r2SCAN+rVV10 shifted to the HSE06 gap gives triclinic C₁₇H₁₆N₂S (No. 2) a refractive index at a wavelength of 589 nm of 3.17 and a 589 nm birefringence of 4.301.